Simulation summary

According to PBEsol+DMFT at 600 K with a fixed double counting, paramagnetic, the ruthenium tungsten oxide Ru₂WO₆ [No. 113] (double counting: fixed, bands: pbesol, kelvin: 600) has a DMFT gap in the paramagnetic phase of 0.0 eV, a correlation-induced mass enhancement calculated with DMFT of 1.80, a linear specific-heat coefficient γ (DMFT, per f.u.) of 21.2 mJ/(mol K²), a largest long-lived local moment along one axis in paramagnetic DMFT of 0.70 Bohr magnetons and a maximum DMFT instantaneous local moment √⟨m_z²⟩ of 1.52 Bohr magnetons.